As3Cr3K2 in No. 6 was studied in r²SCAN, where its formation energy equals -0.44 eV/atom.